Within DFT-r2SCAN, AlFeRu2 [Fm-3m] (remark: not the ground state) is found to have a volume of 13.1 Å³ per atom.
Al4Ni7CoMn4 [P-43m] was studied in DFT-PBEsol, where its volume equals 11.6 Å³ per atom.